DFT results

* surface reaction CH3CH(CH3)OH_ads → CH3CH(CH3)O_ads + H_ads on Ru(0001) with 2.9 × 10¹⁴ cm⁻² of preadsorbed PF3, periodic surface cell of 1.02 square nanometres: harmonic transition-state theory on r²SCAN+rVV10//rev-vdW-DF2 (remark: the same calculation in rev-vdW-DF2 missed its lab check on clean surfaces' barriers; may be too fast, as any rise to the separated fragments isn't counted) 200 °C forward rate constant, log10(k/s⁻¹) 6.1, 300 °C forward rate constant, log10(k/s⁻¹) 7.3, 400 °C forward rate constant, log10(k/s⁻¹) 8.1
* BN (space group F-43m), Mg on B's site next to Si on B's site, charge +1, spin 1/2, about Cs symmetry, nucleus: B with 4 N at 1.55 to 1.57 Å, 2.7 Å from the atom with the most spin: r²SCAN on HSE06 geometries C_Q(¹¹B) -0.17 MHz, site spin magnetisation (Voronoi-cell integration) -0.003 electrons
* cubic SiC (carborundum) (space group F-43m), under uniaxial tension along [210], all other stress components relaxed: RPBE true stress in tension at 15% strain 45.3 GPa, true stress in tension at 17.5% strain 49.2 GPa, true stress in tension at 20% strain 52.0 GPa, true stress in tension at 22.5% strain 53.6 GPa, true stress in tension at 25% strain 54.4 GPa, true stress in tension at 27.5% strain 54.7 GPa
* dimerized Si(100) slab (2×1 reconstruction, one terminal H per dimer atom), band of the C-H stretch of CH bonded to two C (5 modes per cell) at the reacting site after the step Si-H* + SiPh(OMe)3 → Si-SiPh(OMe)2* + MeOH, slab model with a cell area of 1.2 nm²: rev-vdW-DF2 (remark: the product may have lower forms) mean bond distance of the stretching bonds 1.094 angstrom